{"compound": "zinc-blende InP", "space_group": "F-43m", "system": "vacancy of In next to a vacancy of P, charge -1, spin 1/2, about C3v symmetry, nucleus: In with 4 P at 2.55 to 2.58 Å, 4.06 Å from the atom with the most spin, mean of 3 alike", "method": "DD-PBE0 on HSE06 geometries", "remark": "this charge is never the stable one", "∫(ρ↑ − ρ↓) dV over the atom's Voronoi cell [electrons]": 0.008}
{"compound": "beta-Si₃N₄", "system": "C substitutional on Si paired with a P substitutional on Si, charge 0, spin 1/2, about C1 symmetry, nucleus: P with 4 N at 1.54 to 1.69 Å, part of the defect, 3.36 Å from the atom with the most spin", "method": "HSE", "∫(ρ↑ − ρ↓) dV over the atom's Voronoi cell [electrons]": 0.005, "p-orbital spin population in the atom's PAW sphere [electrons]": 0.001, "d-projected spin magnetization within the atom's PAW sphere [electrons]": 0.003}
{"compound": "monoclinic HfO₂", "system": "N substitutional on O paired with interstitial H, charge -1, spin 1/2, on the O site with 3 Hf at a mean 2.08 Å, about C1 symmetry, nucleus: Hf with 7 O at 2.06 to 2.24 Å, 3.38 Å from the atom with the most spin", "method": "DD-PBE0 on HSE06 geometries", "remark": "this charge is never the stable one", "∫(ρ↑ − ρ↓) dV over the atom's Voronoi cell [electrons]": 0.035}
{"compound": "4H-SiC", "system": "interstitial Ni, 4H polytype, charge +2, spin 1, about C3v symmetry, nucleus: C with 4 Si at 1.91 to 1.95 Å and 1 Ni at 2.26 Å, 2.26 Å from the atom with the most spin, mean of 3 alike", "method": "r²SCAN on HSE06 geometries", "∫(ρ↑ − ρ↓) dV over the atom's Voronoi cell [electrons]": 0.094}